{"formula": "GaBNP", "sg": "C2/m", "xc": "r2SCAN+rVV10", "energy of formation [eV/atom]": -0.39}